DFT results

PBEsol+DMFT predicts that neutral Va_Si in Co₃Al₃Si (R-3m) (28-atom cell) has a largest lasting moment of a d shell in the paramagnet of 0.223 μB and a largest instantaneous moment of a d shell of 1.317 μB. PBEsol+DMFT predicts that RuCo3 (P-3m1) has a largest lasting moment of a d shell in the paramagnet of 0.822 μB, a largest instantaneous moment of a d shell of 1.645 μB and a mass enhancement of the quasiparticles of 2.188. PBEsol+DMFT predicts that neutral Mn_Cr in CrMn₂Ga (Fm-3m) (32-atom cell) has a largest lasting moment of a d shell in the paramagnet of 2.247 μB and a largest instantaneous moment of a d shell of 2.759 μB. PBEsol+DMFT gives In_Ga (8-fold site) in Co₅Ga₃ (Cmmm) (1 in 12) a largest lasting moment of a d shell in the paramagnet of 1.726 μB and a largest instantaneous moment of a d shell of 1.924 μB. PBEsol+DMFT predicts that neutral Va_Ga in Pt₄Ni₃Ga (C2/m) (32-atom cell) has a largest lasting moment of a d shell in the paramagnet of 0.388 μB and a largest instantaneous moment of a d shell of 1.067 μB. PBEsol+DMFT gives Zr2TaNbN4 (P3m1) a largest lasting moment of a d shell in the paramagnet of 0.070 μB and a largest instantaneous moment of a d shell of 1.575 μB. PBEsol+DMFT predicts that PdGeS₃ (Cmc2₁) has a largest lasting moment of a d shell in the paramagnet of 0.000 μB and a largest instantaneous moment of a d shell of 0.839 μB. PBEsol+DMFT gives Pd_Ir in IrCoGa₂ (Fm-3m) (1 in 8) a largest lasting moment of a d shell in the paramagnet of 0.392 μB and a largest instantaneous moment of a d shell of 1.417 μB. PBEsol+DMFT gives ScFeGe (P4/nmm) a largest lasting moment of a d shell in the paramagnet of 1.155 μB and a largest instantaneous moment of a d shell of 2.027 μB. PBEsol+DMFT gives Fe_Co in Mg₄Co (C2/c) (1 in 6) a largest lasting moment of a d shell in the paramagnet of 1.958 μB and a largest instantaneous moment of a d shell of 2.276 μB. PBEsol+DMFT gives Mg₃RhAg₂ (101) (P4/mmm) (9.1 Å film) a largest lasting moment of a d shell in the paramagnet of 0.038 μB, a largest instantaneous moment of a d shell of 0.932 μB and a mass enhancement of the quasiparticles of 1.033. PBEsol+DMFT predicts that MnBr2 (P63mc) has a largest lasting moment of a d shell in the paramagnet of 4.869 μB and a largest instantaneous moment of a d shell of 4.882 μB. PBEsol+DMFT gives CdCo₂F₆ (10-10) (P-31m) (4.5 Å film) a largest lasting moment of a d shell in the paramagnet of 2.948 μB and a largest instantaneous moment of a d shell of 2.960 μB. PBEsol+DMFT predicts that CrTaC₂ (P4/mmm) has a largest lasting moment of a d shell in the paramagnet of 1.686 μB and a largest instantaneous moment of a d shell of 2.414 μB. PBEsol+DMFT predicts that Zn substituting for Fe in FePt3 (P4/mmm) (1 in 8) has a largest lasting moment of a d shell in the paramagnet of 2.870 μB and a largest instantaneous moment of a d shell of 3.016 μB. PBEsol+DMFT predicts that W₂Ta₅Mo (P4/mmm) has a largest lasting moment of a d shell in the paramagnet of 0.082 μB, a largest instantaneous moment of a d shell of 1.724 μB and a mass enhancement of the quasiparticles of 1.016. PBEsol+DMFT predicts that neutral Va_Ni in MnRh₄NiGa₂ (P4/mmm) (32-atom cell) has a largest lasting moment of a d shell in the paramagnet of 3.783 μB and a largest instantaneous moment of a d shell of 3.922 μB. PBEsol+DMFT gives neutral Va_Fe (site 3 of 3) in Li₄NbFe₃O₁₂ (P2) (40-atom cell) (remark: not the ground state) a largest lasting moment of a d shell in the paramagnet of 2.772 μB and a largest instantaneous moment of a d shell of 3.057 μB. PBEsol+DMFT gives VFe₂Pt₂ (001) (C2/m) (8.5 Å film) a largest lasting moment of a d shell in the paramagnet of 2.374 μB and a largest instantaneous moment of a d shell of 2.672 μB. PBEsol+DMFT gives Nb2SnC (Cmcm) a largest lasting moment of a d shell in the paramagnet of 0.000 μB, a largest instantaneous moment of a d shell of 1.702 μB and a mass enhancement of the quasiparticles of 1.074. PBEsol+DMFT gives Nb_Ti in Heusler TiCo₂Al (1 in 8) a largest lasting moment of a d shell in the paramagnet of 0.391 μB and a largest instantaneous moment of a d shell of 1.702 μB. PBEsol+DMFT gives Re_Mn in YMnCo₄ (F-43m) (1 in 4) a largest lasting moment of a d shell in the paramagnet of 3.826 μB and a largest instantaneous moment of a d shell of 3.929 μB. PBEsol+DMFT predicts that In substituting for Ga in FePt9Ga2 (P4/mmm) (1 in 8) (remark: not the ground state) has a largest lasting moment of a d shell in the paramagnet of 2.979 μB and a largest instantaneous moment of a d shell of 3.103 μB. PBEsol+DMFT gives the (110) surface of RhCoZnAl (F-43m) (4.1 Å film) a largest lasting moment of a d shell in the paramagnet of 1.278 μB, a largest instantaneous moment of a d shell of 1.659 μB and a mass enhancement of the quasiparticles of 4.534.